First-principles data

[r2SCAN+rVV10] SiH2I2 on clean CoSi2(111) with a Si-Co-Si trilayer termination, coverage 0.91 per nm², intact (remark: at best metastable, as a reacted form is lower in r2SCAN+rVV10): energy cost of deforming the surface to its adsorbed geometry = 0.30 eV, adsorbate distortion energy = 0.07 eV, adsorbate-surface interaction energy E_int at the adsorbed geometry = -0.99 eV, nonlocal vdW term of the adsorption energy = -0.45 eV, ΔE_ZPE on adsorption = 0.00 eV, maximum harmonic frequency of the adsorbate = 2250 1/cm
[r2SCAN+rVV10] SiMe4 adsorbed on Si(100)-(2×1), with one Cl on each dimer atom, coverage 0.85 per nm², intact: energy cost of deforming the surface to its adsorbed geometry = 0.00 eV, adsorbate distortion energy = 0.00 eV, adsorbate-surface interaction energy E_int at the adsorbed geometry = -0.29 eV, nonlocal vdW term of the adsorption energy = -0.21 eV
[r2SCAN+rVV10] Zr(NMe2)4 adsorbed on β-Si3N4(0001) with 6.0 NH2 and 6.0 NH per nm², coverage 0.67 per nm², intact: energy cost of deforming the surface to its adsorbed geometry = 0.02 eV, adsorbate distortion energy = 0.04 eV, adsorbate-surface interaction energy E_int at the adsorbed geometry = -1.00 eV, nonlocal vdW term of the adsorption energy = -0.59 eV
[r2SCAN+rVV10] SiHCl3 adsorbed on bare β-Ga2O3(010), coverage 0.73 per nm², intact (remark: the surface is metastable, as it has a lower form; at best metastable, as a reacted form is lower in r2SCAN+rVV10): energy cost of deforming the surface to its adsorbed geometry = 1.38 eV, adsorbate distortion energy = 2.95 eV, adsorbate-surface interaction energy E_int at the adsorbed geometry = -6.37 eV, nonlocal vdW term of the adsorption energy = -0.46 eV, ΔE_ZPE on adsorption = 0.05 eV, maximum harmonic frequency of the adsorbate = 1638 1/cm
[r2SCAN+rVV10] B2H6 adsorbate on hydroxylated hexagonal wurtzite ZnO(10-10) with surface densities of 3.0 nm⁻² terminal OH, 3.0 nm⁻² bridging OH and 3.0 nm⁻² H2O, coverage 0.75 per nm², intact (remark: at best metastable, as a reacted form is lower in r2SCAN+rVV10): energy cost of deforming the surface to its adsorbed geometry = 0.01 eV, adsorbate distortion energy = 0.00 eV, adsorbate-surface interaction energy E_int at the adsorbed geometry = -0.36 eV, nonlocal vdW term of the adsorption energy = -0.20 eV
[r2SCAN+rVV10] Hf(OEt)4 adsorbed on amorphous Al2O3 with 7.2 OH per nm², coverage 0.45 per nm², intact (remark: one small patch, and a learned potential made the glass; the surface is metastable, as it has a lower form; a bond of the surface opens): energy cost of deforming the surface to its adsorbed geometry = 1.30 eV, adsorbate distortion energy = 2.14 eV, adsorbate-surface interaction energy E_int at the adsorbed geometry = -6.29 eV, nonlocal vdW term of the adsorption energy = -0.79 eV
[r2SCAN+rVV10] BuPO3H2 adsorbed on bare Co(0001), coverage 0.68 per nm², intact: energy cost of deforming the surface to its adsorbed geometry = 0.09 eV, adsorbate distortion energy = 0.33 eV, adsorbate-surface interaction energy E_int at the adsorbed geometry = -2.17 eV, nonlocal vdW term of the adsorption energy = -0.63 eV
[r2SCAN+rVV10] SiH3(NiPr2) on the bare Ta-terminated θ-TaN(0001) surface, coverage 1.12 per nm², intact (remark: the surface is metastable, as it has a lower form; at best metastable, as a reacted form is lower in r2SCAN+rVV10): energy cost of deforming the surface to its adsorbed geometry = 0.13 eV, adsorbate distortion energy = 2.47 eV, adsorbate-surface interaction energy E_int at the adsorbed geometry = -6.31 eV, nonlocal vdW term of the adsorption energy = -0.91 eV